Q: What does MACE-MPA-0 (machine-learned potential) give for YbNi2P2 (#69)?
A: The volume is 14 Å³/atom.

Q: What does MACE-MPA-0 (machine-learned potential) give for neutral arsenic on the molybdenum site (site 1 of 2) in K2Mo3As3 (#187) (32-atom supercell, referenced to the pure elements)?
A: The defect formation energy is 0.8 eV.

Task: estimate the r2SCAN+rVV10 result for the (110) facet of WAs (#109) (3.5 Å thick layer) (remark: doubtful: it includes the strain energy of another functional's geometry).
Answer: surface energy 1.7 J/m2

Q: What does r2SCAN+SOC give for hafnium at the scandium position in Mg2Sc2Ag3 (#166) (1/8 substitution)?
A: The density of states within about 0.4 eV of the Fermi level is 0.567 states/eV per atom.

Q: What does PET-OMat-S (machine-learned potential) give for the neutral silver vacancy (next to 4 Ag, 4 Au and 4 Mg) in Mg2Au3Ag4 (#12) (36-atom supercell, referenced to the pure elements)?
A: The defect formation energy is 0.7 eV.

Task: estimate the r2SCAN result for the (10-11) facet of Li2CaAg2P2 (#166) (10.9 Å thick layer).
Answer: ionization energy 3.6 eV

Task: estimate the HSE06 result for a neutral Se-on-Te antisite in a sheet of CuBiSeTe (32-atom cell).
Answer: ionization energy 5.4 eV

Task: estimate the WC result for the (0001) facet of Rb2HfCl6 (rubidium hexachlorohafnate) (#148) (11.6 Å thick layer).
Answer: ionization energy 6.9 eV

Q: What does HISS give for Pd4Pt4In (#139)?
A: The density of states within about 0.4 eV of the Fermi level is 0.574 states/eV per atom and the energy of mixing from Pt8In and Pd8In in the I4/mmm structure is -25.94 meV/atom.

Q: What does rev-vdW-DF2 give for the (100) facet of BaIrNiAs2 (#119) (4.0 Å thick layer)?
A: The work function is 4.4 eV.

Task: estimate the r2SCAN result for RbCuO2 (#15).
Answer: lattice constant a 4.841 Å, lattice constant b 11.88 Å and lattice constant c 5.407 Å

Task: estimate the SevenNet-0 (machine-learned potential) result for the (110) facet of Sc4RuPd3 (#123) (6.8 Å thick layer).
Answer: surface energy 1.1 J/m2